DFT results

## L12 Ru3Nb, Gd_Nb, substitution level 1/8
HSE06 results
remark: doubtful: it includes the strain energy of another functional's geometry
substitutional energy: 1.97 eV

## tetragonal Cu4MoTaTi6 (space group I4/mmm)
r2SCAN results
atomic volume: 15.1 Å³/atom

## tetragonal ordered In0.8Al0.2P0.8As0.2 (space group I-4m2), (100)-oriented surface, 8.3 Å slab
PET-OMat-S (machine-learned potential) results
surface energy per unit area: 0.58 J m-2

## ilmenite-type SnCaO3, Ag_Ca, substitution level 1/8
optB88-vdW results
net spin magnetic moment per cell: 1 μ_B
maximum spin magnetic moment on a single atom: 0.359 μ_B

## monoclinic Bi2Te2Se (space group P21/m), (010)-oriented surface, 10.8 Å slab
HSE06 results
mean NN distance: 2.816 Å
distance between the top and bottom atomic planes of the slab: 10.08 Å
minimum atomic pair distance r_min: 2.619 Å

## tetragonal RuHf2Si2 (space group P4/mbm), (100)-oriented surface, 18.8 Å slab
r2SCAN results
mean NN distance: 2.536 Å
distance between the top and bottom atomic planes of the slab: 17.76 Å
minimum atomic pair distance r_min: 2.412 Å

## AlOCl, V_O⁰ in a sheet, 24-atom host supercell
r2SCAN results
calculated largest E_g near the Fermi energy: 4.255 eV
calculated gap between the highest occupied and lowest unoccupied levels: 4.255 eV

## La2Zn3Al6 (space group P31m), Hf substituting for La, 1 in 6
HSE06 results
substitutional energy: 2.13 eV

## tetragonal Ir2HfY (space group P4/mmm), Na_Hf, substitution level 1/8
GAM results
density of states N(E) averaged over approximately E_F ± 0.4 eV: 0.497 states/eV per atom

## orthorhombic Ni6CoFe (space group Cmcm)
HISS results
remark: doubtful: the run may have ended in a false, metastable or unconverged electronic or spin state
total magnetic moment per atom: 1.19 μB/atom

## TeAsCl (space group P3m1), sheet, 2 layers
LDA+SOC results
remark: doubtful
electron affinity: 3.97 eV

## monoclinic ordered Sn0.2Ge0.6Si0.2 (space group Cm), Ga_Ge (site 4 of 6), substitution level 1/18
r2SCAN+rVV10 results
remark: doubtful
substitutional energy: 0.00 eV

## orthorhombic Ti2HfSiO8 (space group Imm2)
N12-SX results
calculated band gap: 3.53 eV

## hexagonal SnPt2Y (space group P63/mmc), (10-10)-oriented surface, 11.7 Å slab
r2SCAN results
surface energy per unit area: 1.70 J m-2

## Sc3Ir2Sn (space group P4/mmm), (101) surface, 9.0 Å film
r2SCAN+D3(BJ)-ATM results
surface energy per unit area: 1.89 J m-2

## L21 InNi2Sc, Lu_Sc, substitution level 1/8
HSE06 results
density of states N(E) averaged over approximately E_F ± 0.4 eV: 0.468 states/eV per atom

## trigonal SnTaS2Se2 (space group P-3m1)
LDA results
density of states N(E) averaged over approximately E_F ± 0.4 eV: 0.306 states/eV per atom

## B1 AmP, (110)-oriented surface, 10.0 Å slab
r2SCAN results
work function: 3.40 eV

## monoclinic In6NPAs4 (space group Pm), As_i⁰, 24-atom supercell, elemental reference states
LDA results
remark: doubtful: it includes the strain energy of another functional's geometry
formation enthalpy: 0.84 eV

## In2Ga3Sb5 (space group I-4m2), neutral Ga vacancy (site 2 of 2), 30-atom cell, from the pure elements
PBEsol results
formation enthalpy: 2.19 eV

## tetragonal ordered Hf0.8Zr0.2Co (space group P4/mmm)
MACE-MPA-0 (machine-learned potential) results
elastic constant C44: 43.68 GPa
polycrystalline Poisson's ratio ν (Hill average): 0.351
aggregate compressional wave velocity V_P: 4.157 km s⁻¹
v_t (polycrystal): 1.991 km s⁻¹
Debye temperature derived from elastic moduli: 265.9 K

## rhombohedral BiSrBaAt (space group R3m), (11-20)-oriented surface, 10.0 Å slab
PBEsol results
ionization potential (IP): 3.52 eV

## Ti4Ru2NiPtBi4 (space group I-4)
HSE12 results
calculated band gap: 1.09 eV

## orthorhombic AlGa5As4Sb2 (space group Pmm2), In_Ga (site 2 of 5), substitution level 1/10
r2SCAN results
a-axis length: 4.153 Å
unit-cell parameter b: 4.151 Å
unit-cell parameter c: 17.56 Å
mean dopant-site bond length (CN = 4): 2.685 Å
per-atom volume change ΔV/V_0: 1.861 %